{"formula": "Ga₈TaTe₇", "sg": "#12", "case": "dopants close together", "xc": "SCAN+rVV10", "remark": "doubtful: it includes the strain energy of another functional's geometry", "interaction energy of the pair (negative for attraction) [eV]": -3.661}
{"formula": "Ga8PGeAs5Sb", "sg": "P1", "case": "close pair", "xc": "PBEsol", "remark": "doubtful: the reference from which the result counts may be unsound", "interaction energy of the pair (negative for attraction) [eV]": 0.049}
{"formula": "Mg₂Ac₄Ni₂O₁₁N", "sg": "#6", "case": "long dopant–dopant distance", "xc": "r2SCAN", "remark": "doubtful: the reference from which the result counts may be unsound", "interaction energy of the pair (negative for attraction) [eV]": -0.402}
{"formula": "Mg₇ReC₁₂", "sg": "#8", "case": "long dopant–dopant distance", "xc": "r2SCAN", "remark": "doubtful", "interaction energy of the pair (negative for attraction) [eV]": -2.020}
{"formula": "Se18S8I", "sg": "C2", "case": "middle pair", "xc": "r²SCAN+rVV10", "remark": "doubtful: it includes the strain energy of another functional's geometry", "interaction energy of the pair (negative for attraction) [eV]": -0.308}
{"formula": "Y₇LuAsP₃Te₄", "sg": "#8", "case": "dopants close together", "xc": "PET-OMat-S (machine-learned potential)", "interaction energy of the pair (negative for attraction) [eV]": 0.002}
{"formula": "Ag25Ge2", "sg": "R-3m", "case": "far pair", "xc": "HSE06", "remark": "doubtful: it includes the strain energy of another functional's geometry", "interaction energy of the pair (negative for attraction) [eV]": 0.074}
{"formula": "CdIn₅Al₂Sb₈", "sg": "#81", "case": "intermediate pair configuration", "xc": "PBEsol", "remark": "doubtful", "interaction energy of the pair (negative for attraction) [eV]": 0.131}
{"formula": "Hf13Re2Te10", "sg": "P1", "case": "close pair", "xc": "HSE06", "remark": "doubtful: it includes the strain energy of another functional's geometry", "interaction energy of the pair (negative for attraction) [eV]": 1.524}
{"formula": "Au₃Cu₁₂Zn₁₀Ag₂", "sg": "#5", "case": "long dopant–dopant distance", "xc": "HISS", "remark": "doubtful: it includes the strain energy of another functional's geometry", "interaction energy of the pair (negative for attraction) [eV]": -0.061}
{"formula": "Ir4NbSn7", "sg": "Amm2", "case": "middle pair", "xc": "MACE-MPA-0 (machine-learned potential)", "interaction energy of the pair (negative for attraction) [eV]": -0.146}
{"formula": "Ga₆Al₉As₂P₁₀Sb₃", "sg": "#5", "case": "intermediate pair configuration", "xc": "HSE06", "remark": "doubtful: the reference from which the result counts may be unsound", "interaction energy of the pair (negative for attraction) [eV]": 0.034}
{"formula": "Nb₈MoRh₇", "sg": "#65", "case": "long dopant–dopant distance", "xc": "HSE06", "remark": "doubtful: it includes the strain energy of another functional's geometry", "interaction energy of the pair (negative for attraction) [eV]": -0.859}
{"formula": "Mn₃Al₉Ga", "sg": "#9", "case": "long dopant–dopant distance", "xc": "HSE06", "remark": "doubtful: it includes the strain energy of another functional's geometry", "interaction energy of the pair (negative for attraction) [eV]": 0.043}
{"formula": "Mg19Sn2In3", "sg": "P1", "case": "close pair", "xc": "MACE-MPA-0 (machine-learned potential)", "interaction energy of the pair (negative for attraction) [eV]": 0.125}
{"formula": "ReSi5N8", "sg": "P1", "case": "close pair", "xc": "LDA", "remark": "doubtful: it includes the strain energy of another functional's geometry", "interaction energy of the pair (negative for attraction) [eV]": -1.913}